* the first transition state in the aqueous cleavage of the Ge-Ge bond of GeH(GeH3)2-GeH3 (a cluster model of germanium) by acid hydrolysis with H3O⁺, 3 further explicit waters, etchant at 1 mol/L, dissociative path; at this point: Ge-Ge breaks and H transfer: ωB97M-V/SMD//B3LYP-D4 WBI of the Ge–Ge bond to the leaving group 0.48, q_IAO(central Ge) 0.18 e, IAO atomic charge on the departing Ge atom 0.45 e
* the first transition state in the aqueous cleavage of the Ge-Ge bond of Ge(GeH3)(OH)2-GeH3 (a cluster model of germanium) by water, 6 further explicit waters, in pure water, direct path with no adduct; at this point: Ge-O forms, Ge-Ge breaks and H transfer: ωB97M-V/SMD//B3LYP-D4 WBI of the Ge–Ge bond to the leaving group 0.16, q_IAO(central Ge) 1.28 e, IAO atomic charge on the departing Ge atom -0.38 e, Wiberg bond order of the Ge–O bond being formed 0.69
* transition state in the aqueous oxidation of the Ge-Ge bond of Ge(GeH3)(SiH3)(OH)-GeH3 (a cluster model of SiGe) by peracetic acid, 3 further explicit waters, etchant at 1 mol/L, one-step oxidation; at this point: 2 Ge-O bonds form, Ge-Ge breaks, O-O breaks and H transfer: ωB97M-V/SMD//B3LYP-D4 WBI of the Ge–Ge bond to the leaving group 0.75, q_IAO(central Ge) 0.49 e, IAO atomic charge on the departing Ge atom 0.32 e, Wiberg bond order of the Ge–O bond being formed 0.36
* intermediate in the aqueous cleavage of the Ge-Ge bond of Ge(GeH3)3-GeH3 (a cluster model of germanium) by F⁻ with NH4⁺, 3 further explicit waters, etchant at 1 mol/L, its parts already together, direct path with no adduct; at this point: with the bond broken and a new group on the center: ωB97M-V/SMD//B3LYP-D4 WBI of the Ge–Ge bond to the leaving group 0.09, q_IAO(central Ge) 0.40 e, IAO atomic charge on the departing Ge atom -0.31 e, bond order (Wiberg) of the new Ge–F linkage 0.45